Calculated properties

- restructured form of amorphous SiO₂ with F, one impact of a neutral 25 eV Kr atom, incident along the normal, aimed at a point 0.1 Å from the highest Si atom, on a line that passes 0.89 Å from F 0.8 Å above the top and 0.10 Å from Si 0.4 Å below the top, slab at 0 K, at the moment of the greatest force on the projectile: RPBE on r2SCAN geometries (remark: not checked against measurements; one trajectory, not a mean; a learned potential made the glass) potential energy U, with U = 0 for the slab at rest and the projectile infinitely far away 11.40 eV
- self-supported h-BN sheet one atomic layer thick, one impact of a neutral 25 eV Ar atom, incident along the normal, aimed at a point 0.1 Å from the highest B atom, on a line that passes 0.10 Å from B at the top and 1.38 Å from N at the top, slab at 0 K, at the moment of the greatest force on the projectile: r2SCAN (remark: not checked against measurements; one trajectory, not a mean) potential energy U, with U = 0 for the slab at rest and the projectile infinitely far away 13.38 eV
- WSe₂ (monolayer), one impact of a neutral 15 eV Ar atom, incident along the normal, aimed at a point 0.1 Å from the highest atom, which is Se, on a line that passes 0.10 Å from Se at the top and 1.81 Å from W 1.7 Å below the top, slab at 0 K, at the moment of the greatest force on the projectile: PBEsol on r2SCAN geometries (remark: not checked against measurements; one trajectory, not a mean) potential energy U, with U = 0 for the slab at rest and the projectile infinitely far away 9.86 eV
- Si(100)-(2×1), with one H on each dimer atom, one impact of a neutral 50 eV Ar atom, incident at 55° from the normal, on a line that passes 1.07 Å from H 1.4 Å above the top and 1.85 Å from Si at the top, slab at 0 K, at the moment of the greatest force on the projectile: r2SCAN+rVV10 on r2SCAN geometries (remark: not checked against measurements; one trajectory, not a mean) potential energy U, with U = 0 for the slab at rest and the projectile infinitely far away 20.33 eV
- reconstructed β-Si₃N₄(0001) without any termination, one impact of a neutral 25 eV Ar atom, incident along the normal, aimed at a point 0.1 Å from the highest Si atom, on a line that passes 0.10 Å from Si 0.6 Å below the top and 1.66 Å from N at the top, slab at 0 K, at the moment of the greatest force on the projectile: r2SCAN (remark: not checked against measurements; one trajectory, not a mean) potential energy U, with U = 0 for the slab at rest and the projectile infinitely far away 14.46 eV
- clean m-HfO₂(1̄11), one impact of a neutral 50 eV Ar atom, incident at 30° from the normal, on a line that passes 1.97 Å from O 1.0 Å below the top and 0.48 Å from Hf 1.5 Å below the top, slab at 0 K, at the moment of the greatest force on the projectile: RPBE on r2SCAN geometries (remark: not checked against measurements; one trajectory, not a mean) potential energy U, with U = 0 for the slab at rest and the projectile infinitely far away 35.90 eV